Computed values

oxygen vacancy with incorporated sulfur near the interface between amorphous Al2O3 and the amorphous InGaZnO4 beneath it, 0.2 Å into the amorphous InGaZnO4 from interface 1 by HISS (remark: one site in one model; a lower structure may be missing; includes a wider rearrangement of the stack; not checked against measurements) → binding energy of S relative to a free S atom (positive if bound), Fermi level at the VBM of amorphous InGaZnO4 7.52 eV, energy gain on capture of a free S atom (positive if bound), Fermi level at the centre of the a-InGaZnO4 gap 3.96 eV
oxygen vacancy with incorporated sulfur near the interface of amorphous SiO2 on amorphous InGaZnO4, model 2, 6.6 Å into the amorphous InGaZnO4 from interface 1 by DFT (r2SCAN) (remark: one site in one model; not checked against measurements) → sulfur binding energy (positive when bound, relative to the free atom) for a charge-conserving reaction at q = +1 4.20 eV, sulfur binding energy (positive when bound, relative to the free atom) for a charge-conserving reaction at q = 0 5.34 eV, Eb(S) at EF = EC of a-InGaZnO4 (vs. free S atom, Eb > 0 means bound) 5.34 eV